Calculated properties

Crystal & Space group & Case & Method & Result & expt. \\
\hline
Ti3SnO8 & #115 & temperature: 300 & r2SCAN+U & lattice thermal conductivity along c at 300 K by the Boltzmann equation in r2SCAN+U 5.10 W/(m K) & - \\
PbTeO3 & #14 & - & r2SCAN & density 6.87 g/cm³; energy above competing phases 36 meV/atom; cohesive energy 3.90 eV/atom & PbTeO3 (tetragonal): density 7.54 g/cm³ (calculated from X-ray cell) \\
Pd6O3BrCl5 & #119 & - & r2SCAN & density 5.18 g/cm³; energy above competing phases 30 meV/atom; cohesive energy 3.31 eV/atom & - \\
Ca2BeN2 & #139 & - & r2SCAN & formation energy -1.16 eV/atom & - \\